crystal; case; functional; remark; result
amorphous SiO2 after drying, with 1.4 free OH/nm² and exposed, strained Si centers; "C atom (bonded to O and 2 C; one of 2 alike) of intact adsorbed acetylacetone (enol), θ = 0.69 nm⁻²"; HSE06 ΔSCF on r2SCAN+rVV10 geometries; "not checked against measurements; one small patch, and a learned potential made the glass; the surface is metastable, as it has a lower form; at best metastable, as a reacted form is lower; less sure, as electrons probably drifted into a level that the hole pulls down"; ΔBE(C 1s) vs. C bound to O and 2 C in Hacac(g), with bonds of 1.25, 1.43 and 1.50 Å to heavy atoms 0.96 eV
Ru(0001) slab with an ordered (2×2) overlayer of O adatoms in threefold hcp positions (¼ monolayer); "C atom (bonded to 3 H and N; C-N 1.46 Å; one of 4 alike) of intact adsorbed ZrCp(NMe2)3, θ = 0.99 nm⁻²"; PBEsol ΔSCF on r2SCAN+rVV10 geometries; not checked against measurements; C 1s binding energy plus the adsorbate-free surface's work function, minus the 1s binding energy of C bonded to 3 H and N in gas-phase ZrCp(NMe2)3 -0.27 eV
surface-hydroxylated m-HfO2(-111) (2.3 OH_t and 2.3 OH_br per nm²); "C atom (in C5H13O2Si; bonded to 3 H and O; one of 2 alike) of the adsorbed product of the step O-H* + Si(nPr)(OMe)3 → O-Si(nPr)(OMe)2* + MeOH, θ = 0.76 nm⁻²"; r2SCAN ΔSCF on r2SCAN+rVV10 geometries; "not checked against measurements; the product may have lower forms"; "core-level C 1s binding-energy shift (relative to C bonded to 3 H and O in gaseous Si(nPr)(OMe)3) -1.01 eV; initial-state part of the C 1s shift (relative to C bonded to 3 H and O in gaseous Si(nPr)(OMe)3) 0.24 eV; final-state (screening) part of the C 1s shift (relative to C bonded to 3 H and O in gaseous Si(nPr)(OMe)3) -1.25 eV"